r2SCAN run on zinc-blende GaP (space group F-43m), interstitial H finished: dNN(H–P) at q = +1 = 1.40 angstrom, dNN(H–Ga) at q = -1 = 1.70 angstrom
rev-vdW-DF2 run on (0001)-oriented β-Si3N4 with 6.0 NH2 and 6.0 NH surface species per nm², band of the symmetric N-H stretch of NH2 bonded to Si (one mode per cell) at the reacting site after the step Mo(CO)6 → Mo(CO)5* + CO, supercell cross-section 1.5 nm² (remark: such values missed their lab check in r2SCAN+rVV10; the product may have lower forms) finished: harmonic vibrational frequency = 3389 cm^-1
ωB97M-V/C-PCM//B3LYP-D4 with no outer waters run on aqueous-phase ligand substitution [Mn(H2O)6]²⁺ + C4H4O6²⁻ → [Mn(C4H4O6)(H2O)3] + 3 H2O, ligand, in any protonation state: L-tartrate (remark: the same calculation in ωB97M-V/SMD missed its lab check) finished: log10 of the stability constant at 25 °C = 14.8
HSE06-D3(BJ)//r2SCAN+rVV10 run on β-ZrF4(100) with one added ZrF4 unit, reaction Zr* + 4 F* + SiCl4(g) → ZrF3Cl(g) + SiFCl3(g) at the added Zr atom (originally bonded to 6 F), 1.54 nm^2 surface supercell (remark: r2SCAN+rVV10 missed its lab check on which materials etch) finished: overall energy of reaction per atom etched = 1.35 eV
r2SCAN with HSE06 band edges run on tausonite (SrTiO3), C(i), each chemical potential set to the energy per atom of the pure element (remark: the perfect host is probably unstable at 0 K; a lower state may be missing; not checked against measurements) finished: E_form (EF at midgap) = 0.61 eV, equilibrium charge state for a mid-gap Fermi level = 4 e
r2SCAN+rVV10 run on wz-Al0.75Sc0.25N with a cation-site Ga concentration of 16.7%, (0001) film, +1% biaxial strain, Al28Sc12Ga8N48 SQS cell, homogeneous polarization switching via the h-BN-like structure finished: volume per cation site at the transition state = 20.74 Å^3, transition-state c/a ratio = 1.383, computed energy band gap (at the transition state) = 2.20 eV
r2SCAN-D4//ωB97X-D3(BJ) run on gas-phase dissociative ionization e⁻ + Sn(nBu)Cl3 → SnCl3⁺ + nBu + 2 e⁻ (remark: not checked against measurements) finished: thermodynamic threshold (T = 0 K) = 11.31 eV
rev-vdW-DF2//r2SCAN+rVV10 run on a-SiO2 (4.1 OH/nm²), reaction O-[C3H9Si]* + MoCl5 → O-MoCl4* + [C3H9Si]Cl at a full inhibitor layer of (dimethylamino)trimethylsilane (bound by SiMe3(NMe2) + H* → SiC3H9* + C2H7N; 2.8 per nm²), simulation cell cross-section 1.45 nm² (remark: not checked against measurements; one patch of a glass that a learned potential made; the slab has a lower form) finished: transition-state energy relative to the separated reactants = 1.22 eV, activation barrier from the adsorbed state = 1.73 eV, reaction energy from the separated reactants to the adsorbed products = 0.03 eV, reaction energy between isolated reactants and isolated products = 0.23 eV
PBEsol ΔSCF on r2SCAN geometries run on diamond cubic Si, Zn(Si)-Ga(Si) associate, charge -1, atom: Si with 1 Zn at 2.32 Å and 3 Si at 2.33 to 2.36 Å, 2.3 Å from the defect (remark: such values missed their lab check; one k-point can split like atoms by about 0.3 eV; the frozen core may make Si's shifts 10 to 20% too large) finished: Si 2p binding energy shift with respect to the pristine bulk = -0.82 eV
LAK on r2SCAN geometries run on Ga-substituted 3C-SiC (F-43m) at a doping level of 1.5×10²¹ atoms/cm³ (3.12% of Si lattice positions), periodically repeated neutral dopants, lattice constants fixed at the undoped r2SCAN values, no SOC (remark: not checked against measurements) finished: E_VBM − EF = 0.136 eV, height of the conduction-band minimum (CBM) above the Fermi energy = 2.228 eV
r2SCAN run on O vacancy in amorphous In–Ga–Zn–O with a cation ratio In:Ga:Zn of 2:1:3 (remark: a learned potential made the glass; not checked against measurements; the RPA puts such levels lower in energy; leaves out sites that trap nothing; some of its traps are shallow in r2SCAN, and may ionise in a larger cell) finished: std. dev. of the charge-state transition level ε(+2/0) over sites = 0.34 eV, site-to-site standard deviation of the +2/0 thermodynamic transition level, allowing any energy-lowering hop in each charge state = 0.30 eV, site-to-site spread (SD) of the +2/0 CTL, both charge states held at one site = 0.27 eV
scalar-relativistic ωB97M-V run on isolated neutral F–F atom pair, lowest electronic state found, relative to the separated-atom limit (remark: not checked against measurements) finished: V(r = 1.3 Å) = -1.469 eV